First-principles data

1. CaNi₃Cu₂ in P6/mmm, no. 191, iron substituting for nickel (FeNi), substituted fraction x = 1/18: r²SCAN+rVV10 density of states within about 0.4 eV of the Fermi level 0.784 states/eV per atom, spin polarisation near the Fermi level -33.62 %, net spin moment of the cell 6.86 μB, largest spin moment on one atom 3.068 μB
2. β-LiSn: AM05 density of states within about 0.4 eV of the Fermi level 0.280 states/eV per atom